Simulation summary

| Crystal | Space group | Functional | Enthalpy of formation [eV/atom] |
|---|---|---|---|
| LiBeP (lithium beryllium phosphide) | P63mc | r²SCAN | -0.62 |